First-principles data

## an adatom of Na on free-standing monolayer 2H-MoS2
hybrid DFT (HSE06) results
most stable charge with Fermi level in mid gap: 1 e
highest stable charge: 1 e
lowest stable charge: 0.00 e

## Sb on S's site in free-standing monolayer 2H-WS2
dielectric-dependent range-separated hybrid r2SCAN results
most stable charge with Fermi level in mid gap: -1 e
highest stable charge: 1 e
lowest stable charge: -1 e